DFT results

With r2SCAN on r2SCAN+rVV10 geometries, we obtain for a free-standing (001) slab of monoclinic (P21/c) ZrO2 with 6 cation layers (unpassivated slab, 2×1 in-plane supercell, 1 Hf in place of Zr per 54 Å², dopants in the second cation plane) (remark: not checked against measurements) a solution energy (taking up monoclinic HfO2 and giving off monoclinic ZrO2) of -0.007 eV per Hf and a change on doping in the vacuum-level step (face near the dopants minus far face) of 0.02 eV.